Computed values

trigonal GaB2As2Sb (P3m1, trigonal); HSE06; frequency of the lowest Γ-point optical mode (negative values denote imaginary frequencies) 70.95 cm-1
monoclinic Ta5Pt (C2/m, monoclinic), biaxially strained by +0.75% in the (100) plane; GGA-PBEsol; frequency of the lowest Γ-point optical mode (negative values denote imaginary frequencies) 101.1 cm-1
rhombohedral InGa2B2Bi5 (R3m, rhombohedral), fixed InGa2B2Sb5 cell; r²SCAN; frequency of the lowest Γ-point optical mode (negative values denote imaginary frequencies) 12.85 cm-1
gamma-TiAl (P4/mmm, tetragonal), -3% strain applied along the [001] axis; HSE06; frequency of the lowest Γ-point optical mode (negative values denote imaginary frequencies) 290.8 cm-1
FeAuF6 (R-3), +0.8% biaxial strain in the (10-10) plane; HSE06; frequency of the lowest Γ-point optical mode (negative values denote imaginary frequencies) 81.38 cm-1
tetragonal SrMgZnGa2 (I-4m2, tetragonal), at 2 GPa; HSE06; frequency of the lowest Γ-point optical mode (negative values denote imaginary frequencies) 96.89 cm-1
monoclinic Ge5Si3 (Pm, monoclinic), biaxially strained by +3.6% in the (001) plane; Tersoff (force field); frequency of the lowest Γ-point optical mode (negative values denote imaginary frequencies) 110.6 cm-1
triclinic ScInTeS5 (P1, triclinic); PET-MAD-S 1.6 (machine-learned potential); frequency of the lowest Γ-point optical mode (negative values denote imaginary frequencies) 49.84 cm-1
A15 Nb3Rh, biaxially strained by -1% in the (111) plane; r²SCAN; frequency of the lowest Γ-point optical mode (negative values denote imaginary frequencies) 109.3 cm-1
monoclinic Au3CuAg2 (C2/m, monoclinic), +3% strain applied along the [010] axis; GGA-PBEsol; frequency of the lowest Γ-point optical mode (negative values denote imaginary frequencies) 63.95 cm-1
tetragonal MgZn4Te5 (I-4m2, tetragonal); r²SCAN+D4; frequency of the lowest Γ-point optical mode (negative values denote imaginary frequencies) 38.31 cm-1; mean electronic dielectric constant ε_∞ 7.151; static refractive index n(0) averaged over directions 2.674
Ti2TaAl5 (Pmm2); GGA-PBEsol; frequency of the lowest Γ-point optical mode (negative values denote imaginary frequencies) 147.3 cm-1; λ 0.280; electron mean free path (EMFP) at 300 K 8.477 nm
orthorhombic TiAg (Pmma, orthorhombic); r²SCAN; frequency of the lowest Γ-point optical mode (negative values denote imaginary frequencies) 90.21 cm-1
Rb2PoBr6 (I4/m); LDA; frequency of the lowest Γ-point optical mode (negative values denote imaginary frequencies) 33.52 cm-1
Zr3MoPd2Si3 (Amm2); PET-OMat-S (machine-learned potential); frequency of the lowest Γ-point optical mode (negative values denote imaginary frequencies) 112.9 cm-1
Li4CuNBrCl (Imm2); GGA-PBEsol; frequency of the lowest Γ-point optical mode (negative values denote imaginary frequencies) 88.15 cm-1
Ga4BP5 (R3m); GGA-PBEsol; frequency of the lowest Γ-point optical mode (negative values denote imaginary frequencies) 60.86 cm-1
palmierite-type Ba3Nb2O8 (R-3m, rhombohedral); MACE-MPA-0 (machine-learned potential); frequency of the lowest Γ-point optical mode (negative values denote imaginary frequencies) -93.42 cm-1
CaMn3O6 (R3); PET-OMat-S (machine-learned potential); frequency of the lowest Γ-point optical mode (negative values denote imaginary frequencies) 168.5 cm-1
cubic CaLiYIn (F-43m, cubic), fixed CaLiScIn cell; r²SCAN; frequency of the lowest Γ-point optical mode (negative values denote imaginary frequencies) 131.5 cm-1
cubic TiCu3 (Fm-3m, cubic); HSE12s; frequency of the lowest Γ-point optical mode (negative values denote imaginary frequencies) 145.2 cm-1
SrAsH (P21/m), +1.6% biaxial strain in the (010) plane; r²SCAN; frequency of the lowest Γ-point optical mode (negative values denote imaginary frequencies) 62.23 cm-1
F (Fmmm), at 2 GPa; r²SCAN+D3(BJ); frequency of the lowest Γ-point optical mode (negative values denote imaginary frequencies) -80.76 cm-1
rhombohedral YScSe2 (R3m, rhombohedral); GGA-PBEsol; frequency of the lowest Γ-point optical mode (negative values denote imaginary frequencies) 146.6 cm-1
BaCu2TiTe3Se (P1); r²SCAN; frequency of the lowest Γ-point optical mode (negative values denote imaginary frequencies) 24.46 cm-1
orthorhombic MgZn3S2Se2 (Amm2, orthorhombic); r²SCAN; frequency of the lowest Γ-point optical mode (negative values denote imaginary frequencies) 60.37 cm-1; mean electronic dielectric constant ε_∞ 5.396; static refractive index n(0) averaged over directions 2.323
orthorhombic Cs2TiSe3 (Cmcm, orthorhombic), biaxially strained by +2% in the (010) plane; PET-MAD-S 1.6 (machine-learned potential); frequency of the lowest Γ-point optical mode (negative values denote imaginary frequencies) 33.09 cm-1
gamma′-Ni3Al, biaxially strained by +1.6% in the (001) plane; EAM (force field); frequency of the lowest Γ-point optical mode (negative values denote imaginary frequencies) 209.6 cm-1
orthorhombic Sc4Se3SCl4 (Fmm2, orthorhombic); rVV10; frequency of the lowest Γ-point optical mode (negative values denote imaginary frequencies) 79.53 cm-1
Ca6ZrSe8 (Fm-3m), -2.25% biaxial strain in the (001) plane; HSE06; frequency of the lowest Γ-point optical mode (negative values denote imaginary frequencies) 72.69 cm-1
rhombohedral Li2MgZnN2 (R3m, rhombohedral), shear strain of +1.5% between the [11-20] and [1-100] directions; GGA-PBEsol; frequency of the lowest Γ-point optical mode (negative values denote imaginary frequencies) 197.5 cm-1; mean electronic dielectric constant ε_∞ 5.942; static refractive index n(0) averaged over directions 2.438
monoclinic GaSeF (P21/m, monoclinic); r²SCAN+D3(BJ); frequency of the lowest Γ-point optical mode (negative values denote imaginary frequencies) 59.76 cm-1